First-principles data

[rev-vdW-DF2] monoclinic Se2PtS6 (No. 12) (remark: doubtful): hole mass (harmonic mean over directions) = 0.965 m_e
[GGA-PBEsol] cubic CaInF6 (No. 225): lowest optical phonon at the zone centre (negative if imaginary) = 34.89 cm⁻¹
[r²SCAN] orthorhombic ordered Zr2Se0.75S0.25 (No. 44): density = 6.408 g/cm³, mean distance to the nearest neighbour = 2.734 Å, lattice constant a = 3.493 Å, lattice constant b = 24.45 Å, lattice constant c = 6.060 Å, mean distance from S to its 6 nearest neighbours = 2.696 Å
[HSE06] WPt3Ni, slab cut parallel to the (010) plane, film thickness ~14 Å, plane indexed on the ordered lattice, Ir replacing the outermost Pt atoms: theoretical band gap = 0.00 eV